## TaMo [C2/m], (100) surface, 7.9 Å film
DFT (PBEsol) results
work function φ: 4.00 eV

## WSTe [F-43m], (001) surface, 10.2 Å film
v2-sregTM results
work function φ: 4.73 eV

## In₃BiTe [P2₁/m], (010) slab, 4.7 Å thick film
DFT (PBEsol) results
remark: doubtful
work function φ: 4.17 eV

## Mg₃Zr₄ [P6₃/m], (0001) slab, 5.0 Å thick film
r2SCAN meta-GGA results
work function φ: 3.81 eV

## Ir2O2F3 [C2/c], (001) surface, 10.8 Å film
r²SCAN+D3(BJ) results
work function φ: 6.01 eV

## YTi2S4I [P4/mmm], (101) surface, 12.4 Å film
DFT-LDA results
work function φ: 4.99 eV

## RhCo₃Pt, (112̄0)-oriented slab, ca. 8 Å thick, outermost rhodium exchanged for iridium
HISS results
remark: doubtful
work function φ: 4.44 eV

## TiNb2V [F-43m], (110) surface, 4.5 Å film
BEEF-vdW results
remark: doubtful
work function φ: 4.49 eV

## CoCu2Al2 [I4mm], (110) surface, 8.4 Å film
vdW-DF2 results
remark: doubtful
work function φ: 4.92 eV

## Nb2Si [I4/mcm], (101) surface, 9.8 Å film
r²SCAN+SOC results
work function φ: 3.84 eV

## Ru₅PdGa₆ [Immm], (001) slab, 12.7 Å thick film
DFT (PBEsol) results
work function φ: 4.87 eV

## YMnGe, (001) film, about 14 Å thick (on the ordered crystal's own axes), with Mg for the outermost Y
HSE06 hybrid DFT results
remark: doubtful
work function φ: 3.52 eV

## Y3AsS2 [P-3m1], (11-20) surface, 5.9 Å film
r2SCAN meta-GGA results
work function φ: 2.85 eV

## Ru3Ir [Imm2], (100) surface, 6.8 Å film
r2SCAN meta-GGA results
work function φ: 4.54 eV

## IrCo [I41/amd], (001) surface, 3.7 Å film
r2SCAN meta-GGA results
remark: doubtful
work function φ: 4.97 eV

## YScIrZn, (110)-oriented slab, ca. 10 Å thick, outermost scandium exchanged for lutetium
HSE06 hybrid DFT results
work function φ: 3.36 eV

## Mg₃Pd, (112̄0)-oriented slab, ca. 12 Å thick, outermost magnesium exchanged for gold
rev-vdW-DF2 results
work function φ: 4.90 eV

## Ac₂SiBr₂, neutral missing Br atom (VBr) in a sheet, cell size N_atoms = 35
HISS results
remark: doubtful
work function φ: 3.85 eV

## RbAgInCl6 [C2], (100) surface, 3.5 Å film
DFT (PBEsol) results
work function φ: 6.11 eV

## YPt₂Cu₂ [I4/mmm], (100) slab, 7.5 Å thick film
HSE12s results
work function φ: 3.94 eV

## Ti₃GeC [Cmcm], (110) slab, 9.1 Å thick film
HSEsol results
work function φ: 3.53 eV

## PtAgCu₂ [P4/mmm], (110) slab, 5.9 Å thick film
r²SCAN+SOC results
work function φ: 4.86 eV

## Cr₂CoGe [F4̄3m], (110) slab, 6.0 Å thick film
r2SCAN meta-GGA results
remark: doubtful
work function φ: 4.22 eV

## TaNb₂ [I4/mmm], (001) slab, 19.7 Å thick film
HISS+SOC results
work function φ: 3.63 eV